Simulation summary

At the TM level, orthorhombic GaCu2CaGe in Imm2, orthorhombic shows a DOS near EF (about ±0.2 eV) of 0.391 states/eV per atom.
According to r²SCAN, a (010)-oriented monoclinic FeTi5N6 surface in C2/m, monoclinic (4.5 Å thick) (remark: not the ground state) has a DOS near EF (about ±0.2 eV) of 0.427 states/eV per atom, a near-EF spin polarization of 29.17 % and a largest atomic spin magnetic moment of 2.854 μB.
At the r²SCAN level, the (101) surface of Sc3Zn2In in P4/mmm (9.5 Å film) shows a DOS near EF (about ±0.2 eV) of 0.894 states/eV per atom.
According to GGA-PBEsol, a (101)-oriented tetragonal Zn4Ni2Y surface in I4/mmm, tetragonal (11.7 Å thick) has a DOS near EF (about ±0.2 eV) of 0.614 states/eV per atom.
At the r²SCAN level, the (11-20) surface of SrMgPdAg in R3m (11.5 Å film) shows a DOS near EF (about ±0.2 eV) of 0.424 states/eV per atom.
At the vdW-DF2 level, a (010)-oriented orthorhombic W2TaTi surface in Imm2, orthorhombic (4.5 Å thick) shows a DOS near EF (about ±0.2 eV) of 1.419 states/eV per atom.
According to HSEsol, tetragonal Ni3Co2 in I4/mmm, tetragonal (remark: doubtful: the cells may be in different spin or electronic states, so their differences needn't come from the stated change) has a DOS near EF (about ±0.2 eV) of 0.396 states/eV per atom and a near-EF spin polarization of -48.63 %.
According to GGA-PBEsol, TiTa2C2 in C2/c has a DOS near EF (about ±0.2 eV) of 0.545 states/eV per atom, a G_VRH of 112.4 GPa, a polycrystalline Young's modulus (Hill) of 290.6 GPa, a νH of 0.293, an aggregate compressional wave velocity VP of 5.759 km s⁻¹ and a speed of sound (shear waves, polycrystal) of 3.118 km s⁻¹.